Calculated properties

We ran the study of doping limits (r2SCAN+rVV10, against HSE06's band edges) on Zn3CdS4 (P-43m) and found that its n-type Fermi-level limit below EC is 0.02 eV, its p-type doping limit above the VBM is -0.21 eV and its minimum of the electron and hole doping limits is -0.21 eV.

We ran r2SCAN meta-GGA on B19 IrMo and found that its formation energy per atom is -0.34 eV per atom.

When Ru2SiB2 (102) (I4/mmm) is calculated with r2SCAN meta-GGA, the surface energy is 2.32 J/m2.

When NiAgF3 (Cmcm) is calculated with r2SCAN meta-GGA, the density is 6.18 g/cm^3, the energy relative to the most stable decomposition products is 7 meV per atom and the atomisation energy per atom is 3.86 eV per atom.

When BiSn2Ga (I-42d) is calculated with r2SCAN+rVV10, the formation energy per atom is 0.05 eV per atom.

When CsScP2S7 (C2) (temperature: 300, carriers: electrons, doping: 19) is calculated with r2SCAN meta-GGA, the ħω_po is 13 meV and the longitudinal elastic stiffness given to AMSET is 25 GPa.

We ran HSE06 hybrid DFT on HgAg2GeTe2S2 (Pmn2_1) and found that its calculated minimum direct energy gap is 1.16 eV and its calculated band gap in the presence of spin-orbit coupling is 1.07 eV.

We ran r2SCAN meta-GGA on the (110) surface of half-Heusler LiZnAs (F-43m) and found that its surface energy is 0.58 J/m2.